Crystal, Case, Functional, Remark, Mean bond length around Tm [Å]
Tm-doped polar orthorhombic Hf0.5Zr0.5O2 (Pca2₁) with Tm on 18.8% of cation sites and charge-compensating vacancies on 4.69% of O sites, "zero pressure, one Hf13Zr13Tm6O61 SQS", r²SCAN+rVV10, the polar phase is strongly distorted, 2.282